Calculated properties

Q: What does MACE-MPA-0+D3(BJ) (machine-learned potential) give for ordered WS0.75Se1.25 in No. 156 (+2.25% [0001] uniaxial strain, lateral dimensions fixed)?
A: The ΔE vs. the undeformed cell is 2.226 meV per atom and the uniaxial stress σ (positive in tension) is 1.491 GPa.

Task: estimate the GFN1-xTB (tight binding) result for Ga7AlP8 in P-4m2 (-2.4% biaxial strain in the (001) plane).
Answer: ΔE vs. the undeformed cell 8.977 meV per atom and average in-plane stress (σxx + σyy)/2 (tensile > 0) -2.773 GPa

Q: What does MACE-MPA-0+D3(BJ) (machine-learned potential) give for Ge1 Mg2 O6 Si1 in No. 146 ((0001) plane strained biaxially by +0.5%)?
A: The ΔE vs. the undeformed cell is 0.699 meV per atom and the average in-plane stress (σxx + σyy)/2 (tensile > 0) is 2.385 GPa.

Task: estimate the EAM (force field) result for Ta2W3 in Fmmm (+1.2% biaxial strain in the (010) plane).
Answer: ΔE vs. the undeformed cell 6.294 meV per atom and average in-plane stress (σxx + σyy)/2 (tensile > 0) 4.950 GPa